DFT results

| Formula | Space group | System | Theory | Remark | σ$_p$ (direct multiphonon, 150 K, q = +1) [cm²] | σ$_p$ (direct multiphonon, 450 K, q = +1) [cm²] | C$_p$ (300 K, direct multiphonon capture, defect charge q = +1 before capture) [cm³/s] | Apparent activation energy E$_σ$ for hole capture at charge +1, from the cross-section near 300 K [eV] |
|---|---|---|---|---|---|---|---|---|
| CuAu-I ordered InGaAs$_2$ | P-4m2 | As$_\text{Ga}$, μ$_{tot}$(q = +2) = 0 μB, μ$_{tot}$(q = +1) = 1 μB | HSE06 + one-dimensional multiphonon theory | such values missed their lab check badly, and real capture can be far faster | 2e-18 | 4.6e-18 | 6.7e-11 | 0.02 |